compound  space group  method  direction-averaged plasma frequency [eV]
Ni$_8$Si  I4/mmm, #139  r2SCAN, from the Fermi surface  5.37